DFT results

beta-V₂O₅
functional: r2SCAN+D4
bulk modulus K: 59 GPa
expt.: V2O5 (Pmmn): bulk modulus = 50 GPa

Cu₂TiAl (Fm3̄m)
functional: r²SCAN
bulk modulus K: 150 GPa

Sr₅Ni₂Bi (I4/mcm)
functional: r²SCAN
bulk modulus K: 28 GPa

SbTeS (C2/m)
functional: r2SCAN+rVV10
bulk modulus K: 26 GPa

K2NiF4-type Sr₂CoO₄
functional: r²SCAN
bulk modulus K: 130 GPa

PtSi3P2 (P1)
functional: r²SCAN
bulk modulus K: 134 GPa

Ba(O₂)₃ (C2/c)
functional: r²SCAN
bulk modulus K: 25 GPa

TaAl₂ (I4₁/amd)
functional: r²SCAN
bulk modulus K: 147 GPa

InMoO3 (P-1)
functional: r²SCAN
bulk modulus K: 159 GPa

Ca₁₀As₄O₃ (I4/mmm)
functional: r2SCAN+rVV10
bulk modulus K: 63 GPa

Pb₂Te₃ (C2/c)
functional: r2SCAN+rVV10
bulk modulus K: 31 GPa

DyAgSi (P-62m)
functional: r²SCAN
bulk modulus K: 97 GPa